Calculated properties

1. CuAu-ordered AlGaAs2 [P-4m2, no. 115], substitutional barium on the gallium site, ordered alloy: DD-RSH-CAM distance between Ba and its nearest neighbor As in the +1 charge state 2.89 angstrom, off-center displacement of Ba (charge state +1) 1.06 angstrom, distance between Ba and its nearest neighbor As in the 0 charge state 2.94 angstrom, off-center displacement of Ba (charge state 0) 0.88 angstrom, distance between Ba and its nearest neighbor As in the -1 charge state 2.98 angstrom, off-center displacement of Ba (charge state -1) 0.68 angstrom
2. GaP (gallium phosphide) [F-43m, no. 216], substitutional Ti solute on the Ga site at a coherent (111) twin boundary, rotation twin, charge state +1, relative to the same bulk site on the lower-energy side of the polar boundary: HSE06 on r2SCAN geometries (VASP) (remark: not checked against measurements; uncertain by about 0.005 eV from the potential step across the fault) site energy at 1.2 Å from the fault center toward the anion face (hexagonal stacking) -0.043 eV, site energy at 2.0 Å from the fault center toward the cation face (cubic stacking) -0.028 eV
3. a-In-Ga-Zn-O (In:Ga:Zn = 2:3:1) containing an F_i defect, site of a twofold-coordinated fluoride anion at charge -1, F–Ga and F–In distances of 1.99 and 2.10 Å respectively, Fermi energy at the conduction band edge, with respect to ½F2: HSE06 (remark: a learned potential made the glass; not checked against measurements; one site in one model) defect formation energy E^f[X^q] for q = -1 -2.94 eV
4. methylated amorphous SiO2 as a model for SiOCH, with 2.8 Si–CH3 nm⁻² and 1.4 OH nm⁻², tricarbonyl(trimethylenemethane)ruthenium adsorbed on a full inhibitor layer of butanoic acid (bound by nPrCOOH + OH* → C4H7O2* + H2O; 0.7 per nm²), lateral cell area 1.45 nm², under 10 Pa of gas: transition-state theory on HSE06-D3(BJ)//r2SCAN+rVV10 (remark: not checked against measurements; one patch of a glass that a learned potential made; the slab may have a lower form; with estimated vibrations) log10 of the fractional coverage of physisorbed or chemisorbed intact molecules in equilibrium with the gas at 250 °C, not counting reactions -8.4
5. gaseous ReH(CO)5: PBE0-D3(BJ) dipole moment 0.26 D, E_HOMO -7.79 eV, computed energy difference between the LUMO and the HOMO 6.02 eV, vibrational zero-point energy 130.5 kJ/mol, S⦵(298 K) 446 J/(mol K), ω of the strongest IR band (harmonic) 2116 cm⁻¹
6. an O vacancy near the interface of Al2O3 on GaN(0001), 1.1 Å into the amorphous Al2O3 from interface 2, the N face, (000-1), of GaN against Al2O3, at a site bonded to 3 Al, Fermi level at the VBM of GaN, against O2 molecules: r²SCAN (remark: one site in one model; not checked against measurements) E^f (q = +1) 5.30 eV
7. low-density a-InGaZnO4 (ρ = 4.75 g/cm³), O atom (bonded to 2 In, 1 Ga and 1 Zn; 2.65 Å from the defect) at an O vacancy holding two H (charge +2; as one H on metal and a hydroxyl; the missing O was bonded to 1 Ga and 2 Zn; nearest metals Ga at 1.8 Å, Zn at 2.5 Å, Zn at 2.8 Å, In at 3.1 Å and Ga at 3.7 Å): HSE06 on r2SCAN geometries (remark: such values missed their lab check; a learned potential made the glass) C_Q(¹⁷O) -2.38 MHz
8. bare W(110), Mo(CO)6 adsorbed on a full inhibitor layer of benzaldehyde (bound by benzaldehyde → C7H5O* + ½ H2; 2.0 per nm²), less one molecule per cell,, 1.48 nm² cell: r2SCAN+rVV10 (remark: the adsorbed molecule has taken so much charge that it has all but reacted) closest approach of the molecule's C to any surface W atom 2.07 angstrom, Mo height of the precursor above the pristine layer's top heavy atom 0.1 angstrom, net Bader charge of the adsorbed molecule -3.25 e
9. Si(110) with a monolayer of F (one on each outermost Si atom), etch step (*Si)SiF3 + HF(g) → *SiH + SiF4(g) (HF breaking the last Si-Si back bond; once the site has reacted with 2 F2), 1.25 nm² surface cell: transition-state theory on HSE06-D3(BJ)//r2SCAN+rVV10 (remark: r2SCAN+rVV10 missed its lab check on barriers; a higher saddle may lie on the way; a lower path may exist) log10(r/s⁻¹) for barrier crossing per vacant site from the gas at 1 Torr and 25 °C -26.0, log10(r/s⁻¹) for barrier crossing per vacant site from the gas at 1 Torr and 250 °C -13.8, log10(r/s⁻¹) for barrier crossing per vacant site from the gas at 1 Torr and 600 °C -7.2, log10 of the rate constant in s⁻¹ for passage from the adsorbed state through the TS at 25 °C -19.3
10. wurtzite AlN with La on 16.7% of the cation sites, (0001) film at +3% biaxial strain, one quasi-random Al40La8N48 cell: r2SCAN+rVV10 average Bader charge per Al atom 2.48 e, average Bader charge per La atom 1.83 e, average Bader charge per N atom -2.37 e
11. sinoite (disilicon dinitride oxide), pair made of a silicon vacancy and hydrogen at an interstitial site, charge -3, atom: Si with 3 N at 1.62 to 1.78 Å and 1 O at 1.67 Å, 2.9 Å from the defect: r²SCAN ground-state Bader charge of Si 3.10 e, change in Si Bader charge relative to the perfect crystal -0.03 e
12. non-crystalline Ga-Zn oxide of metal composition Ga:Zn = 5:1, Ga atom (bonded to 4 O at 1.82 to 1.86 Å) (the highest in coupling of 3 such), quenched sample no. 1, free of defects: LAK on r2SCAN geometries (remark: such values missed their lab check; a learned potential made the glass) ⁷¹Ga quadrupolar coupling constant C_Q 10.0 MHz